Simulation summary

RPBE predicts that an adsorbed platinum cluster of 4 atoms on clean RuO2(110) (lowest form found, unreacted with the surface) (remark: the same calculation in r2SCAN+rVV10 missed its lab check; the slab's magnetism may be an artefact) has a binding energy per atom against isolated adatoms (positive if bound) of 1.01 eV, an energy to detach one atom as an isolated adatom of 1.70 eV, an energy per atom relative to the bulk metal of 1.21 eV, a binding energy per atom against free atoms (positive if bound) of 3.61 eV and an energy to split into adsorbed clusters of 2 and 2 atoms of 1.56 eV.

r2SCAN with semicore states gives a Ga atom (bonded to 4 O at 1.83 to 1.88 Å) in amorphous gallium zinc oxide with an atomic Ga:Zn ratio of 2:1 (defect-free, quenched sample 7) (remark: such values missed their lab check; a learned potential made the glass) a quadrupole coupling C_Q of ⁷¹Ga of 13.0 MHz.

B2GP-PLYP-D3(BJ)//ωB97X-D3(BJ) predicts that gaseous BMe2(tBu) (name: (tert-butyl)dimethylborane) has a vertical ionization energy of 9.69 eV and an adiabatic ionization energy of 8.69 eV.

RPBE predicts that a single Si atom adsorbed on clean TiC(100) (remark: the same calculation in r2SCAN+rVV10 missed its lab check on barriers) has a hopping diffusion barrier in the easiest direction of 0.184 eV.